## tetragonal Ta4NiIr intermetallic (I422)
r²SCAN results
(ρλ)_max (worst transport axis): 15.0 ×10⁻¹⁶ Ω m²

## monoclinic bismuth palladium iridium oxide (Bi2PdIrO8) (P2/m)
r²SCAN results
(ρλ)_max (worst transport axis): 68.1 ×10⁻¹⁶ Ω m²

## orthorhombic ScTi2Sn intermetallic (Cmcm)
r²SCAN results
(ρλ)_max (worst transport axis): 117 ×10⁻¹⁶ Ω m²

## orthorhombic La3Ag2Sn intermetallic (Cmmm)
r²SCAN results
(ρλ)_max (worst transport axis): 22.4 ×10⁻¹⁶ Ω m²
degree of transport spin polarisation: -4 %